[WC] Nb2Ru3Al (P4/mmm, #123), (110) facet, 4.4 Å film: electron work function = 4.34 eV
[DFT (PBEsol)] Sc2N, (001) film, about 7 Å thick, with Ga for the outermost Sc: electron work function = 3.19 eV
[r2SCAN+SOC] Au2Bi3 (P6_3/mmc, #194), (0001) facet, 6.7 Å film: electron work function = 4.31 eV
[HSE12] Pt2Cu, (0001)-oriented film, about 13 Å thick, with Au for the outermost Pt (remark: doubtful): electron work function = 4.85 eV
[r2SCAN meta-GGA] La4N2O (R-3m), (11-20) surface, 9.1 Å film: electron work function = 2.58 eV
[HSE06 hybrid DFT] Pd2Zn5, (100)-oriented film, about 13 Å thick, with Hg for the outermost Zn: electron work function = 4.39 eV
[r2SCAN meta-GGA] Ti3FeRh2 (P4/mmm, #123), (101) facet, 5.6 Å film: electron work function = 3.62 eV
[DFT (PBEsol)] AuSn2Bi (R-3m, #166), (11-20) facet, 4.2 Å film: electron work function = 4.42 eV
[rVV10] ThFe2Ge2 (I4/mmm, #139), (101) facet, 3.8 Å film: electron work function = 4.74 eV
[r2SCAN meta-GGA] Sn2HgBi2 (P-1, #2), (100) facet, 4.4 Å film: electron work function = 4.11 eV
[DFT (PBEsol)] Hf4ZnGa (P4/mcc, #124), (101) facet, 8.1 Å film: electron work function = 3.78 eV
[HSE06 hybrid DFT] Mg2YCu2Ge2 (R-3m, #166), (11-20) facet, 8.4 Å film: electron work function = 3.81 eV
[DFT (PBEsol)] In3Sn (Pm-3m, #221), (111) facet, 13.6 Å film: electron work function = 3.99 eV
[DFT-LDA] AgCu6 (Immm, #71), (110) facet, 10.5 Å film: electron work function = 5.10 eV
[optB88-vdW] ScAuZnIn (F-43m), (110) surface, 11.7 Å film: electron work function = 4.47 eV
[mTASK] RhSn4 (Ccce, #68), (010) facet, 11.5 Å film: electron work function = 4.07 eV
[optB88-vdW] BaIrPtGa2 (P4/nmm), (100) surface, 10.9 Å film: electron work function = 3.21 eV
[DFT (PBEsol)] YNb2B6 (P6/mmm), (10-10) surface, 14.1 Å film: electron work function = 5.03 eV
[DFT (PBEsol)] PtV2Te6, substitutional Sb impurity at the Te site (next to 1 Pt and 2 V) in a sheet, 1 in 18: electron work function = 4.81 eV
[r2SCAN+rVV10] Mg3ScNi4 (P4/mmm, #123), (110) facet, 6.5 Å film: electron work function = 4.15 eV
[DFT (PBEsol)] Sc5Au4In (P4/mmm, #123), (101) facet, 6.6 Å film: electron work function = 3.67 eV
[r2SCAN+rVV10] Ni4Al (I4/m, #87), (001) facet, 3.5 Å film: electron work function = 4.88 eV
[DFT (PBEsol)] YRu4P2 (P4_2/mnm, #136), (001) facet, 9.4 Å film: electron work function = 4.32 eV
[HSE06 hybrid DFT] BaCa3Pd (P6_3/mmc, #194), (10-10) facet, 7.0 Å film: electron work function = 2.61 eV
[r2SCAN+rVV10] NiAl5 (P4/mmm, #123), (110) facet, 3.9 Å film: electron work function = 4.60 eV
[PBEsol+D3(BJ)] BaMgAg (I4/mmm, #139), (100) facet, 9.4 Å film: electron work function = 2.72 eV
[HSE06 hybrid DFT] Y3PdAl3Si2, (10-10)-oriented film, about 12 Å thick (on the ordered crystal's own axes), with Lu for the outermost Y: electron work function = 3.16 eV
[HSEsol] ScPdSi, (11-20) film, about 11 Å thick (on the ordered crystal's own axes): electron work function = 4.26 eV
[DFT (PBEsol)] Fe3Al2Si (P6_3/mmc, #194), (10-10) facet, 8.3 Å film: electron work function = 4.53 eV
[HSE06 hybrid DFT] Ta6Nb, (100) film, about 10 Å thick ({210} on the underlying cubic axes): electron work function = 4.17 eV
[HSE06 hybrid DFT] La3Al2Sn2 (Immm, #71), (100) facet, 8.8 Å film: electron work function = 3.55 eV
[DFT-LDA] HfTaNiSi2 (C2/m), (010) surface, 7.6 Å film: electron work function = 4.35 eV